DFT results

Within r2SCAN+rVV10, As$_2$SO$_6$ [P2$_1$2$_1$2] is found to have a K$_0$ of 29 GPa.
PdGeS [Pca21] was studied in DFT (r2SCAN), where its K$_0$ equals 118 GPa.
Pd$_4$SnSb$_3$ [Imm2] was studied in DFT (r2SCAN), where its K$_0$ equals 117 GPa.
Li2TeCl6 [P-31m] was studied in r2SCAN+rVV10, where its K$_0$ equals 32 GPa.
Within DFT (r2SCAN), Ni3Cu4Zn [P4mm] is found to have a K$_0$ of 175 GPa.
Within DFT (r2SCAN), Rb$_2$Cr$_2$O$_7$ [C2/c] is found to have a K$_0$ of 20 GPa.
Sn$_2$Te$_2$Se [R-3m] was studied in r2SCAN+rVV10, where its K$_0$ equals 34 GPa.
Within r2SCAN+rVV10, orthorhombic Cu$_3$AsS$_4$ is found to have a K$_0$ of 86 GPa.
Sc$_4$GeTe$_4$ [C2/m] was studied in r2SCAN+U, where its K$_0$ equals 48 GPa.
L12 TiCo$_3$ was studied in DFT (r2SCAN), where its K$_0$ equals 201 GPa.
Within DFT (r2SCAN), Cu$_4$MnSe$_4$ [I-42m] is found to have a K$_0$ of 68 GPa.
Within DFT (r2SCAN), Hf$_2$Ir$_6$B [Fm-3m] is found to have a K$_0$ of 300 GPa.
CaTeO$_3$ [R-3] was studied in DFT (r2SCAN), where its K$_0$ equals 51 GPa.
Within DFT (r2SCAN), LuPt5 [Cmmm] is found to have a K$_0$ of 218 GPa.
Within DFT (r2SCAN), pyrite-type PdSb$_2$ is found to have a K$_0$ of 96 GPa.
Within DFT (r2SCAN), Pd$_4$Ag$_3$ [R-3m] is found to have a K$_0$ of 148 GPa.
Within r2SCAN+U, Ga4V2O9 [C2/c] is found to have a K$_0$ of 229 GPa.
Within DFT (r2SCAN), ScCrC$_2$ [Pmmn] is found to have a K$_0$ of 201 GPa.
Sr2Ag5Zn5 [Pmmm] was studied in DFT (r2SCAN), where its K$_0$ equals 68 GPa.
double perovskite Ca$_2$AlNbO$_6$ was studied in DFT (r2SCAN), where its K$_0$ equals 189 GPa.
BaCaFeN$_2$ [C2/m] was studied in DFT (r2SCAN), where its K$_0$ equals 57 GPa.
V(PO$_4$)F [C2/c] was studied in DFT (r2SCAN), where its K$_0$ equals 80 GPa.
FeB-type ZrGe was studied in DFT (r2SCAN), where its K$_0$ equals 132 GPa.
Ti2VW [Fm-3m] was studied in DFT (r2SCAN), where its K$_0$ equals 164 GPa.
Within DFT (r2SCAN), ZnSe$_2$ [P-42$_1$m] is found to have a K$_0$ of 19 GPa.
IrRu2ErB2 [Cmmm, No. 65] was studied in DFT (r2SCAN), where its K$_0$ equals 250 GPa.
Ag2CuMnO4 [P2/m] was studied in r2SCAN+U, where its K$_0$ equals 140 GPa.
Ti$_5$Sn$_2$ [C2/m] was studied in DFT (r2SCAN), where its K$_0$ equals 113 GPa.
Na$_2$UTeO$_7$ [Ama2] was studied in DFT (r2SCAN), where its K$_0$ equals 85 GPa.
CaAsP$_2$ [P-1] was studied in DFT (r2SCAN), where its K$_0$ equals 52 GPa.
Within DFT (r2SCAN), TiFeCo$_2$ [Fm-3m] is found to have a K$_0$ of 180 GPa.
Within DFT (r2SCAN), CaCd$_2$Sb$_2$ [P-3m1] is found to have a K$_0$ of 44 GPa.